Simulation summary

AlN(10-10) (clean surface), C atom (bonded to 2 F and 2 C; one of 4 alike) of intact adsorbed octafluorocyclobutane, 1.08 nm⁻² coverage by HSE06 ΔSCF on r²SCAN+rVV10 geometries (remark: not checked against measurements; less sure, as electrons probably drifted into a level that the hole pulls down) → core-level C 1s binding-energy shift (relative to C bonded to 2 F and 2 C in gaseous C4F8) -0.62 eV
amorphous InGaZnO4 with 6.9 OH per nm², band of the skeletal bend at C bonded to three C and N (mixed with the skeletal bend at SiH2 bonded to N and O; the 3rd highest in wavenumber of 3 such; one mode per cell) at the reacting site before the step O-SiH2(NHtBu)* + H2O → O-SiH2(OH)* + tBuNH2 (earlier: SiH2(NHtBu)2 binds at O-H and loses NHtBu as tBuNH2), 1.2 nm² cell by r²SCAN+rVV10 (remark: not checked against measurements; one small patch, and a learned potential made the glass) → IR intensity per cell from the dynamic dipole normal to the surface 0.1 km/mol
amorphous SiO2 on amorphous InGaZnO4 (model 2), In atom (bonded to 6 O at 2.01 to 2.48 Å; 1.6 Å from the defect's centre; 2.5 Å into the amorphous InGaZnO4 from the interface) at a Ga vacancy with added H (charge 0; 1.3 Å into the amorphous InGaZnO4 from the interface) in a stack by HSE06 (remark: one small model of the interface; includes a wider rearrangement of the stack; atoms move off their sites) → ground-state intrinsic atomic orbital charge q_IAO of In 1.24 e
hydroxylated monoclinic HfO2(-111), with 2.3 terminal OH and 2.3 bridging OH per nm², surface Hf atom (bonded to 6 O, and to O of the adsorbate; 1.7 Å below the adsorbate-free surface's top heavy atom) beside the adsorbed product of the step O-H* + O-Hf(OtBu)3* → (O)2Hf(OtBu)2* + tBuOH (earlier: Hf(OtBu)4 binds at O-H and loses OtBu as tBuOH), coverage 0.76 per nm² by r²SCAN ΔSCF on r²SCAN+rVV10 geometries (remark: its lab check passed, but had no case like this; its calibration, in a metal, may not carry over; the product may have lower forms; less sure for a transition metal in a compound) → Hf 4f7/2 binding energy (referenced to the vacuum level of the adsorbate-free surface, calibrated to one measured line) 21.59 eV
glassy GeS2, one triplet O2 molecule, lowest-energy interstitial site of one cell, centre 3.74 Å from the nearest pristine host atom, shortest contact with the host O···S 3.37 Å by r²SCAN on r²SCAN+rVV10 geometries (remark: not checked against measurements; a learned potential made the glass; the search can miss sites where the gas takes an electron or reacts) → solution energy (relative to the free gas, negative if bound) -0.09 eV
IrO2 in P42/mnm, Mg migration by the vacancy mechanism, on Ir's site, paired with a vacancy of Ir by PBEsol on r²SCAN geometries (remark: not checked against measurements; a structure wasn't relaxed in its final electronic state; activation energies built on it missed their lab check) → activation energy for migration in the [1-10] direction 5.01 eV, upper bound on the migration barrier for three-dimensional diffusion 5.11 eV, highest saddle-point energy for solute jumps, relative to the most stable solute–vacancy pair 3.06 eV
glassy As2Se3, reaction Se-Se + HCl → Se-Cl + H-Se of one molecule with one Se-Se bond, at one 2.33 Å bond picked as typical, with the attacked Se bonded to 1 Se and 1 As, and the leaving Se to 1 Se and 1 As at an angle of 108° to the bond, with the molecule beside it, before it reacts by r²SCAN+rVV10 (remark: a learned potential made the glass) → atoms-in-molecules (AIM) charge on the Se undergoing attack -0.15 e, Bader effective charge of the departing Se atom -0.15 e, atoms-in-molecules (AIM) net charge of the molecule's chlorine -0.41 e, partial charge (Bader) on the transferred H 0.32 e
ordered Ga0.125Al0.875N in #8, point defect Sc_Ga, ordered alloy by DD-RSH-CAM → full width at half maximum of the emission band at room temperature for electron capture at charge +1 0.62 eV